First-principles data

HSE06 gives Mn migration by the interstitial mechanism in ZrSiO4 (I41/amd) (path: the lowest for long-range travel along one line, charge 0) (remark: the supercell may bias an open shell's anisotropy; an unconfirmed saddle; not checked against measurements) a slope of the migration barrier with tensile biaxial strain in the (001) plane of 35 meV/%, a slope of the migration barrier with tensile strain under uniaxial stress along [100] (minimum over orientations) of 6 meV/% and a slope of the migration barrier with tensile strain under uniaxial stress along [100] (maximum over orientations) of 28 meV/%.